First-principles data

## Si(100)-(2×1) with one Si–OH and one Si–H per dimer and all Si–OH sites along the same edge of the row, reaction O-H* + Ru(tmm)(CO)3 → O-Ru(CO)3(tmm·H)* (Ru(tmm)(CO)3 = tricarbonyl(trimethylenemethane)ruthenium), supercell area of 1.18 nm²
ωB97M-V//r2SCAN+rVV10 results
remark: not checked against measurements
reaction energy from the separated reactants to the adsorbed products: -0.62 eV

## Co (0001), bare, reaction Mo(PhEt)2 → C16H19Mo* + H* (by C-H scission; Mo(PhEt)2 = bis(ethylbenzene)molybdenum), supercell area of 1.47 nm²
rev-vdW-DF2//r2SCAN+rVV10 results
remark: not checked against measurements; a structure isn't fully relaxed
reaction energy from the separated reactants to the adsorbed products, with the surface annealed: -2.04 eV

## amorphous HfO2 with 6.7 OH per nm², reaction O-H* + Ru(acac)3 → O-Ru(acac)2* + Hacac (Ru(acac)3 = tris(acetylacetonato)ruthenium), 2.39 nm² cell
rev-vdW-DF2//r2SCAN+rVV10 results
remark: not checked against measurements; one patch of a glass that a learned potential made
reaction energy from the separated reactants to the adsorbed products: -0.57 eV
overall reaction energy, separated reactants to separated products: -0.30 eV
energy required to desorb the gaseous product: 0.27 eV

## a-SiO2 slab with 4.1 surface OH per nm², reaction [C8H17O3P]H* + Hf(NMe2)4 → [C8H17O3P]Hf(NMe2)3* + HNMe2 (Hf(NMe2)4 = tetrakis(dimethylamido)hafnium) at a full inhibitor layer of octylphosphonic acid (bound by OctPO3H2 + OH* → PC8H18O3* + H2O; 4.1 per nm²), supercell area of 1.45 nm²
ωB97M-V//r2SCAN+rVV10 results
remark: not checked against measurements; a product has no bond to the surface, and might desorb; one patch of a glass that a learned potential made; the slab has a lower form
reaction energy from the separated reactants to the adsorbed products: 0.35 eV

## Ru (0001), bare, reaction MeSO3H → O3SMe* + H* (by O-H scission; MeSO3H = methanesulfonic acid), supercell area of 1.01 nm²
optB88-vdW//r2SCAN+rVV10 results
remark: not checked against measurements
reaction energy from the separated reactants to the adsorbed products: -2.39 eV

## Cu (111), bare, reaction [C4H10O3P]* + HfI4 → I* + [C4H10O3P]HfI3* at a full inhibitor layer of butylphosphonic acid (bound by BuPO3H2 → PC4H10O3* + ½ H2; 5.4 per nm²), less one molecule per cell,, supercell area of 1.48 nm²
rev-vdW-DF2//r2SCAN+rVV10 results
remark: not checked against measurements; the reference layer relaxed to a lower form
reaction energy from the separated reactants to the adsorbed products: -0.04 eV

## amorphous MoO3 slab with a surface OH density of 4.1 per nm², modeling the native oxide on molybdenum, reaction C4H12NOSi* + H2O → C4H13NOSi + OH* at a full inhibitor layer of bis(dimethylamino)dimethylsilane (bound by SiMe2(NMe2)2 + H* → SiC4H12N* + C2H7N; 2.0 per nm²), supercell area of 1.46 nm²
r2SCAN+rVV10 results
remark: this method missed its lab check on layers' densities and losses; one patch of a glass that a learned potential made
overall reaction energy, separated reactants to separated products: 0.80 eV

## Si0.5Ge0.5(100) surface with each dimer's Si bearing OH and its Ge bearing H, on alternate sides of the dimer row, reaction Ge-H* + MoCl5 → Ge-MoCl4* + HCl at a full inhibitor layer of (dimethylamino)trimethylsilane (bound by SiMe3(NMe2) + H* → SiC3H9* + C2H7N; 3.3 per nm²), less one molecule per cell,, supercell area of 1.22 nm²
optB88-vdW//r2SCAN+rVV10 results
remark: not checked against measurements; one random arrangement of the alloy
overall reaction energy, separated reactants to separated products: -0.25 eV

## amorphous Al2O3 with 7.2 OH per nm², reaction MoCl5 → MoCl4* + Cl* at a full inhibitor layer of (dimethylamino)dimethyl(3,3,3-trifluoropropyl)silane (bound by SiMe2(C2H4CF3)(NMe2) + H* → SiC5H10F3* + C2H7N; 1.8 per nm²), 1.11 nm² cell
r2SCAN+rVV10 results
remark: not checked against measurements; a product has no bond to the surface, and might desorb; a surface atom is drawn up, over an unknown barrier; one patch of a glass that a learned potential made; other bonds change too; the slab has a lower form
reaction energy from the separated reactants to the adsorbed products: -1.62 eV

## bare cubic TaN(100), distorted, reaction Ru(chd)(CO)3 → Ru(chd)(CO)2* + CO* (Ru(chd)(CO)3 = tricarbonyl(1,3-cyclohexadiene)ruthenium), 1.54 nm² cell
RPBE//r2SCAN+rVV10 results
remark: not checked against measurements; a structure isn't fully relaxed; its electronic state is in doubt; the ideal slab's distortion is peculiar to this cell
reaction energy from the separated reactants to the adsorbed products, with the surface annealed: -0.37 eV

## W (110), bare, reaction TaCl5 → TaCl4* + Cl* at a full inhibitor layer of butanethiol (bound by BuSH → C4H9S* + ½ H2; 6.1 per nm²), less one molecule per cell,, supercell area of 1.48 nm²
optB88-vdW//r2SCAN+rVV10 results
remark: not checked against measurements; the inhibitors move aside, over an unknown barrier; the reference layer relaxed to a lower form
reaction energy from the separated reactants to the adsorbed products: -0.84 eV

## amorphous WO3 with 4.1 OH per nm² (a model of tungsten's native oxide), carrying the product of O-H* + Ru(C6H6)(chd) → O-Ru(C6H6)(chd·H)*, reaction Ru(C6H6)(chd·H)* + H2 → RuH(C6H6)* + chd·H2, 1.46 nm² cell
optB88-vdW//r2SCAN+rVV10 results
remark: not checked against measurements; one patch of a glass that a learned potential made
overall reaction energy, separated reactants to separated products: 0.12 eV

## Mo(110), with half a layer of O in threefold hollows (2×1), reaction MoF6 → MoF5* + F*, 1.12 nm² cell
optB88-vdW//r2SCAN+rVV10 results
remark: not checked against measurements
reaction energy from the separated reactants to the adsorbed products: -2.05 eV

## bare TiN(100) surface, reaction Hf(MeCp)2Me2 → Hf(MeCp)2Me* + Me* (Hf(MeCp)2Me2 = dimethylbis(methylcyclopentadienyl)hafnium), supercell area of 1.78 nm²
optB88-vdW//r2SCAN+rVV10 results
remark: not checked against measurements
reaction energy from the separated reactants to the adsorbed products, with the surface annealed: -0.79 eV

## hydroxylated (-111) surface of monoclinic ZrO2, with 4.5 bridging OH groups per nm², reaction Zr(NMe2)4 → Zr(NMe2)4* (between the inhibitors; Zr(NMe2)4 = tetrakis(dimethylamido)zirconium) at a full inhibitor layer of butanethiol (bound by BuSH + OH* → C4H9S* + H2O; 3.0 per nm²), less one molecule per cell,, supercell area of 1.33 nm²
ωB97M-V//r2SCAN+rVV10 results
remark: not checked against measurements
reaction energy from the separated reactants to the adsorbed products: -2.31 eV

## β-Si3N4(0001) with 6.0 OH and 6.0 NH per nm², carrying the product of O-H* + Mo(NtBu)2(NMe2)2 → O-Mo(NtBu)2(NMe2)* + HNMe2, reaction Mo(NtBu)2(NMe2)* + H2 → MoH(NtBu)(NHtBu)(NMe2)*, supercell area of 1.50 nm²
HSE06-D3(BJ)//r2SCAN+rVV10 results
remark: not checked against measurements; the precursor's own reaction is doubtful; the slab has a lower form
reaction energy from the separated reactants to the adsorbed products: -0.07 eV

## bare NiAl(110) surface, reaction Ru(tmm)(CO)3 → Ru(CO)3* + tmm* (Ru(tmm)(CO)3 = tricarbonyl(trimethylenemethane)ruthenium), supercell area of 0.92 nm²
rev-vdW-DF2//r2SCAN+rVV10 results
remark: not checked against measurements
reaction energy from the separated reactants to the adsorbed products, with the surface annealed: -1.59 eV

## GaN(0001) fully covered by OH and H2O in a 3:1 ratio, one per top Ga site, reaction MoF6 → MoF5* + F*, supercell area of 1.05 nm²
HSE06-D3(BJ)//r2SCAN+rVV10 results
remark: not checked against measurements; other bonds change too; the polar slab has an unscreened field; the slab has a lower form
reaction energy from the separated reactants to the adsorbed products, with the surface annealed: -1.96 eV

## bare (010) surface plane of NiSi (Pnma indexing, shortest cell edge along b), reaction MoO2Cl2 → MoO2Cl2* (between the inhibitors) at a full inhibitor layer of butanethiol (bound by BuSH → C4H9S* + H*; 4.4 per nm²), less one molecule per cell,, supercell area of 1.13 nm²
r2SCAN+rVV10 results
remark: not checked against measurements; other bonds change too; the reference layer relaxed to a lower form; the slab has a lower form
reaction energy from the separated reactants to the adsorbed products: -2.75 eV

## Pt (111), bare, reaction [C4H9O3P]H* + Hf(NMe2)4 → [C4H9O3P]Hf(NMe2)3* + HNMe2 (Hf(NMe2)4 = tetrakis(dimethylamido)hafnium) at a full inhibitor layer of butylphosphonic acid (bound by BuPO3H2 → PC4H10O3* + ½ H2; 4.8 per nm²), less one molecule per cell,, supercell area of 1.67 nm²
optB88-vdW//r2SCAN+rVV10 results
remark: not checked against measurements; the reference layer relaxed to a lower form
reaction energy from the separated reactants to the adsorbed products: -2.98 eV
overall reaction energy, separated reactants to separated products: -1.76 eV